Calculated properties

Within PBE0-D3(BJ)//ωB97X-D3(BJ), the gas-phase dissociative ionization e⁻ + PPhCl2 → PPhCl⁺ + Cl + 2 e⁻ (remark: not checked against measurements) is found to have a thermochemical threshold energy at 0 K of 10.75 eV.